crystal & symmetry & functional & result \\
\hline
Mn6Ga2CN & Fm-3m & DFT-r2SCAN & Im ε_inter at ħω = 3 eV 15; Im ε_inter at ħω = 5 eV 10 \\
Cu2AgAu4 intermetallic & #55 & DFT-r2SCAN & Im ε_inter at ħω = 0.5 eV 33; Im ε_inter at ħω = 0.75 eV 39; Im ε_inter at ħω = 1 eV 27; Im ε_inter at ħω = 1.25 eV 16; Im ε_inter at ħω = 1.5 eV 9.9; Im ε_inter at ħω = 2 eV 8.9 \\